{"formula": "Mn2AsCl", "sg": "P4mm", "case": "+2.4% (001) biaxial strain", "xc": "rev-vdW-DF2", "net magnetization [μB/atom]": 0.0}
{"formula": "Na2NiCl4", "sg": "I41/amd", "case": "spins alternating (001) planes", "xc": "DFT-PBEsol", "net magnetization [μB/atom]": 0.0}
{"formula": "NiO", "sg": "F-43m", "case": "with the lattice vectors of ZnO", "xc": "DFT-PBE", "net magnetization [μB/atom]": 1.0}
{"formula": "Zr2VRu3Si3", "sg": "Amm2", "case": "+2% biaxial strain in the (001) plane, other dimensions held", "xc": "DFT-PBEsol", "net magnetization [μB/atom]": 0.1}
{"formula": "NaV8O13", "sg": "P1", "xc": "PBE+U", "net magnetization [μB/atom]": 0.0}
{"formula": "CoPd", "sg": "R-3m", "case": "+2.25% uniaxial strain along [0001], other dimensions held", "xc": "DFT-PBE", "net magnetization [μB/atom]": 1.1, "expt.": "unstrained CoPd (phase not stated): saturation moment per atom 1.16 μB"}
{"formula": "CuAlCr4S8", "sg": "F-43m", "case": "-1.5% biaxial strain in the (001) plane", "xc": "DFT-PBE", "net magnetization [μB/atom]": 0.9}
{"formula": "Co4Pt3Pd", "sg": "Pmmm", "case": "at 12 GPa", "xc": "DFT (LDA)", "net magnetization [μB/atom]": 1.0}